Computed values

* silver lutetium sulfide (AgLuS<sub>2</sub>) [R-3m, rhombohedral], cell parameters taken from KLuS<sub>2</sub>: vdW-DF mean electron effective mass 0.21 m_e
* potassium scandium tin oxide (KScSn<sub>2</sub>O<sub>6</sub>) [Pmm2, orthorhombic], +1.5% (010) biaxial strain, out-of-plane dimension fixed: PBE mean electron effective mass 0.29 m_e
* barium strontium zirconium oxide (BaSrZr<sub>2</sub>O<sub>6</sub>) [Fm-3m, cubic]: LAK mean electron effective mass 0.52 m_e
* hafnium titanium oxide (HfTi<sub>3</sub>O<sub>8</sub>) [C2/m, monoclinic], +2% (100) biaxial strain, out-of-plane dimension fixed: GFN1-xTB (tight binding) (remark: doubtful) mean electron effective mass 1.40 m_e
* lanthanum lead tantalum oxide (LaPb<sub>2</sub>TaO<sub>6</sub>) [C2/m, monoclinic], (001) plane strained biaxially by +1.2%: PBEsol mean electron effective mass 0.35 m_e
* magnesium cadmium zinc oxide (Mg<sub>3</sub>CdZn<sub>2</sub>O<sub>6</sub>) [Cm, monoclinic]: LDA mean electron effective mass 0.24 m_e
* RbCuH2O2 [C2]: PBEsol mean electron effective mass 0.78 m_e
* chalcopyrite CuAlS<sub>2</sub>, uniaxial [100] strain of -1%: revPBE+D3(BJ) mean electron effective mass 0.21 m_e; vs experiment: unstrained CuAlS2 (I-42d): electron mass 0.12 m_e (single crystal, exciton reflectivity analysis)
* NaO<sub>3</sub>Cl [P2<sub>1</sub>/m, monoclinic]: rSCAN mean electron effective mass 2.21 m_e
* Ga6P3As2Sb [P1]: PBEsol+D3 mean electron effective mass 0.06 m_e
* hafnium molybdenum oxide (HfMoO<sub>5</sub>) [Pm, monoclinic], uniaxial [100] strain of -3%: PBE (remark: doubtful) mean electron effective mass 1.16 m_e
* cubic CsPbI<sub>3</sub>: r²SCAN+D3(BJ) mean electron effective mass 0.17 m_e
* ScAl2BN4 [Pm], on the lattice of GaAl2BN4: PBE mean electron effective mass 0.74 m_e
* ScSbTe<sub>3</sub>, two-dimensional crystal: PBE mean electron effective mass 0.28 m_e
* magnesium indium aluminum oxide (MgInAlO<sub>4</sub>) [Imma, orthorhombic]: BLYP mean electron effective mass 0.29 m_e
* orthorhombic ZnGeN<sub>2</sub>, (001) plane strained biaxially by +2%: PBE mean electron effective mass 0.15 m_e